First-principles data

Calculations on SiMe2(NMe2)2 adsorbed on fluorinated monoclinic ZrO2(-111), with 18.0 F per nm² (coverage 0.75 per nm², intact) with RPBE-D3//r²SCAN+rVV10 (remark: not checked against measurements; the surface is metastable, as it has a lower form; a bond of the surface opens) yield an adsorption energy (negative if bound) of -2.08 eV.